DFT results

[DFT-PBE] Ti₃CN₂ (C2/m), C2/m site ordering (remark: doubtful: it includes the strain energy of another functional's geometry): energy relative to the C2/c ordering = 1.464 meV atom⁻¹
[DFT-r2SCAN] Ta₃WC₄ (P1̄), ordered, space group C2/m, 42% unlike pairs (remark: doubtful: it includes the strain energy of another functional's geometry): energy relative to the C2/c ordering = 0.723 meV atom⁻¹